Ca2AgCu2(010) slab (#15), 5.6 Å film
functional: DFT (LDA)
remark: doubtful: it includes the strain energy of another functional's geometry
surface energy: 0.91 J/m2

CsCl-type RhZn(110) slab, 14.7 Å film
functional: DFT-r2SCAN
surface energy: 1.89 J/m2

Ag4Sn(101) slab (#87), 10.6 Å film
functional: DFT-PBEsol
surface energy: 0.98 J/m2

Sc3Ag2Ga4 (C2/m), (110) surface, 11.8 Å film
functional: DFT-r2SCAN
surface energy: 1.25 J/m2

BaSr2O3(100) slab (#71), 3.7 Å film
functional: DFT-PBEsol
surface energy: 0.75 J/m2

Y3Pd3Ag2 (P63/mcm), (10-11) surface, 11.0 Å film
functional: BEEF-vdW
remark: doubtful: it includes the strain energy of another functional's geometry
surface energy: 1.20 J/m2

Pt2Pd2Sn(100) slab (#12), 9.4 Å film
functional: PET-OMat-S (machine-learned potential)
surface energy: 1.24 J/m2

HfZrCN (P3m1), (11-20) surface, 4.8 Å film
functional: DFT-HSE06
remark: doubtful: it includes the strain energy of another functional's geometry
surface energy: 3.02 J/m2

Ta11Nb(010) slab (#65), 7.0 Å film
functional: r2SCAN+SOC
remark: doubtful: it includes the strain energy of another functional's geometry
surface energy: 2.63 J/m2

TiTaZnC(11-20) slab (#160), 6.1 Å film
functional: DFT-r2SCAN
surface energy: 2.38 J/m2

LaCuZnGa2(100) slab (#119), 4.3 Å film
functional: PET-MAD-S 1.6 (machine-learned potential)
surface energy: 1.30 J/m2

AgBSe2(110) slab (#122), 10.0 Å film
functional: rev-vdW-DF2
remark: doubtful: it includes the strain energy of another functional's geometry
surface energy: 0.32 J/m2